Computed values

WSSe (space group P-6m2), V substituting for W (next to 6 Se), 1 in 12 by PBEsol (remark: doubtful: it includes the strain energy of another functional's geometry) => substitution energy -0.34 eV
Sc$_{3}$GaIn$_{2}$N$_{6}$ (space group Pm) by PET-OMat-S (machine-learned potential) => arithmetic mean of the Voigt and Reuss shear moduli 78.26 GPa, polycrystalline Young's modulus (Hill) 200.7 GPa, highest zone-center phonon frequency of the computed cell 609.2 cm^-1, ν$_{H}$ 0.282, longitudinal acoustic velocity (polycrystalline average) 6.513 km s⁻¹, polycrystalline transverse sound velocity 3.588 km s⁻¹
SnO (space group Pmn21), sheet, 4 layers by HSEsol => E$_{vac}$ − E$_{CBM}$ 3.17 eV; vs expt.: SnO (P4/nmm): electron affinity 3.8 eV (printed film about 4 nm thick, UPS)
ordered Si$_{0.5}$Sn$_{0.5}$ (space group F$\bar{4}$3m), neutral vacancy on the Sn sublattice, 32-atom supercell, Si-rich conditions by PW91 (remark: doubtful: it includes the strain energy of another functional's geometry) => defect formation enthalpy ΔH$_{f}$ 3.08 eV
MgH$_{2}$WO$_{5}$ (space group P$\bar{1}$) by PBE0@PBE => calculated energy gap 7.25 eV
MgCd2ZnTe4 (space group I-4) by r²SCAN+D3(BJ) => static dielectric constant 9.5
(11$\bar{2}$0) GaBSb$_{2}$ surface (space group P3m1), film thickness 4.0 Å by optB88-vdW (remark: doubtful: it includes the strain energy of another functional's geometry) => surface energy 0.40 J/m2
carobbiite (potassium fluoride), (001) facet, film thickness 8.1 Å by r2SCAN (remark: doubtful: it includes the strain energy of another functional's geometry) => surface energy 0.24 J/m2
(11$\bar{2}$0) CdInAlO$_{4}$ surface (space group R3m), film thickness 8.4 Å by PBE => average nearest-neighbor distance 1.985 Å, film thickness (nucleus to nucleus) 7.394 Å, smallest interatomic separation 1.791 Å
strontium stannate (space group Imma), In-on-Sn substitution, 1/6 substitution by PBEsol => cell parameter a 5.735 Å, b lattice parameter 8.103 Å, cell length c 5.801 Å, average of the 6 shortest interatomic distances from the doping site 2.134 Å, volume change per atom 1.389 %
aluminum nitride by MACE-MPA-0+D3(BJ) (machine-learned potential) => heat of formation -1.55 eV/atom; vs expt.: formation enthalpy -76.1 kcal/mol (298 K, dissociation pressure)
ordered Ge$_{0.625}$Si$_{0.375}$ (space group P3m1) by r2SCAN => calculated maximum gap around the Fermi energy 0.558 eV, calculated E$_{LUMO}$ − E$_{HOMO}$ 0.558 eV
ordered Hf$_{0.5}$Ti$_{0.5}$Si (space group P2$_{1}$/m) by PET-MAD-S 1.6 (machine-learned potential) => volume per atom 15.9 Å³ per atom
Co$_{2}$FeAl (space group P4/mmm) by PBE => calculated energy gap 0.00 eV
MgZn4S5 (space group I-4) by MACE-MPA-0 (machine-learned potential) => min. optical phonon freq. at Γ (imag. as negative) 92.93 cm^-1
GaAlNP (space group R3m) by MACE-MPA-0 (machine-learned potential) => arithmetic mean of the Voigt and Reuss shear moduli 42.84 GPa, polycrystalline Young's modulus (Hill) 110.7 GPa, elastic stiffness constant C$_{11}$ 144.6 GPa, elastic stiffness constant C$_{12}$ 58.53 GPa, elastic stiffness constant C$_{13}$ 49.77 GPa, elastic stiffness constant C$_{33}$ 195.0 GPa
WSiC$_{2}$ (space group R3m), Ga-on-Si substitution, 25% Ga doping by revTPSS => average DOS within approximately ±0.4 eV of the Fermi level 0.326 states/eV per atom
MoNbAs2 (space group P-3m1) by PBE => average DOS within approximately ±0.2 eV of the Fermi level 0.475 states/eV per atom, avg. Fermi velocity v$_{F}$ 3.994 10⁵ m/s
CaPdPb (space group P$\bar{6}$2m), neutral Ca-on-Pd antisite (next to 6 Ca and 3 Pb), 27-atom supercell by r2SCAN => average DOS within approximately ±0.4 eV of the Fermi level 0.428 states/eV per atom
Mg$_{2}$CdPr (space group Fm$\bar{3}$m) by MACE-MPA-0 (machine-learned potential) => incompressibility 42 GPa
cubic double perovskite strontium nickel tungstate by PBEsol => magnetization M 0.20 μB/atom
α-yttrium trialuminide by revPBE => average DOS within approximately ±0.4 eV of the Fermi level 0.331 states/eV per atom
SrCdAs2O7 (space group P-1) by PBEsol => heat of formation -1.74 eV/atom
(10$\bar{1}$0) VMoN$_{2}$ surface (space group P$\bar{3}$m1), film thickness 4.8 Å by PBEsol => surface energy 2.34 J/m2
(100) ordered PdGe$_{0.5}$Si$_{0.5}$ surface (space group Pmn2$_{1}$), film thickness 3.4 Å by PBEsol => surface energy 1.33 J/m2
As, (11-20) film, about 10 Å thick by r²SCAN+rVV10 => vacuum work function 4.95 eV
cotunnite-type CaH2 (space group Pnma), (010) surface, 5.4 Å film by r2SCAN => surface energy 0.75 J/m2
ordered AlAs$_{0.25}$Sb$_{0.75}$ (space group Cm) by PBEsol => incompressibility 57 GPa
MgZnO2 (space group R-3m), Ag substituting for Zn, 1 in 7 by revPBE => total magnetic moment per cell 1 μB, largest atomic spin magnetic moment 0.400 μB
PbCdSTe (space group R3m), As-on-Te substitution, 7.69% As doping by r2SCAN => cell parameter a 4.223 Å, cell length c 20.94 Å, average of the 6 shortest interatomic distances from the doping site 2.893 Å, volume change per atom -0.780 %
CuPt-ordered In$_{0.5}$Ga$_{0.5}$Sb by LDA (remark: doubtful) => average DOS within approximately ±0.2 eV of the Fermi level 0.022 states/eV per atom
Zr$_{3}$CN$_{2}$ (space group P$\bar{1}$), P-on-C substitution, 1/4 substitution by PBE => substitution energy 1.21 eV